## HfNF [F-43m]
PET-MAD-S 1.6+D3(BJ) (machine-learned potential) results
atomic volume: 11.2 Å³ per atom

## ordered Ta0.25Nb0.75P [Pmm2]
GGA-PBE results
frequency of the lowest Γ-point optical mode (negative values denote imaginary frequencies): 77.67 1/cm

## RuCo3 intermetallic [C2/m]
GGA-PBEsol results
total magnetic moment per atom: 1.16 Bohr magnetons per atom

## NiCdBi8 intermetallic [C222]
GGA-PBEsol results
atomic volume: 28.5 Å³ per atom

## Fe6Co6PtNi [P4mm]
GGA-PBE results
average DOS within approximately ±0.4 eV of the Fermi level: 0.850 states/eV per atom
spin polarization near the Fermi level: -59.62 %
highest spin magnetic moment among all atomic sites: 2.807 μ_B

## calcium magnesium antimonide CaMg2Sb2 [P-3m1]
GW (G0W0@PBE) results
theoretical minimum vertical band gap: 2.011 eV

## B1 CsI, (001) plane strained biaxially by +3%
GGA-PBEsol results
theoretical E_g: 3.78 eV
lab value: unstrained CsI (B2 (CsCl-type), Pm-3m): band gap = 6.3 eV

## Sc4RuNi6Al6 intermetallic [Im-3m]
GGA-PBE results
total magnetic moment per atom: 0.00 Bohr magnetons per atom